* CaZrPb2O6 (F-43m): PBEsol calculated minimum direct energy gap 2.608 eV